Simulation summary

Calculations on ordered inverse spinel Zn2TiO4 with CAM-B3LYP yield a calculated largest energy gap near the Fermi level of 7.343 eV and a calculated HOMO-LUMO energy gap ΔEHL of 7.343 eV. In the lab, Zn2TiO4 (cubic inverse spinel, Fd-3m) shows an optical gap of 3.44 eV (direct Tauc plot, phase assigned within multiphase powder, diffuse reflectance Tauc plot).
With r2SCAN+rVV10, we obtain for Sr2Ca2SbBiO (space group I4mm) a heat of formation of -1.86 eV per atom.
With r2SCAN+SOC, we obtain for the (110) surface of YZrZn2 (space group P4/mmm) (7.2 Å film) a specific surface energy of 1.36 J/m².
With PBEsol, we obtain for Sc5Co4Sn (space group P4/mmm) a stiffness matrix element C33 of 187.1 GPa, a stiffness matrix element C44 of 46.73 GPa, a VRH Poisson's ratio of 0.297, a polycrystalline longitudinal sound velocity of 5.481 km s⁻¹, a polycrystalline transverse sound velocity of 2.947 km s⁻¹ and a Debye temperature derived from elastic moduli of 388.6 K.